monoclinic Pb5S2Se2Te (C2/m) by PBEsol -> formation energy per atom -0.5 eV/atom
Ga4As3Bi (Amm2), Imm2 order by r2SCAN -> formation energy per atom -0.3 eV/atom
rhombohedral Y4SeS2 (R-3m) by LDA (remark: doubtful: it includes the strain energy of another functional's geometry) -> formation energy per atom -1.8 eV/atom
monoclinic Sb2AsSe2 (C2/m) by r2SCAN+D3(BJ) -> formation energy per atom -0.2 eV/atom
tetragonal SrCoCdGa2 (P4/mmm) by LDA -> formation energy per atom -0.3 eV/atom
tetragonal Ir4Hg3Si (I4/mmm) by r2SCAN+SOC -> formation energy per atom 0.3 eV/atom
tetragonal K2HgSiTe4 (P42/mcm), 0% unlike-species pairs, P-42m ordering by SevenNet-0 (machine-learned potential) -> formation energy per atom -0.5 eV/atom
Ba2CdPBi (Cmc21) by SCAN+rVV10 (remark: doubtful: it includes the strain energy of another functional's geometry) -> formation energy per atom -1.0 eV/atom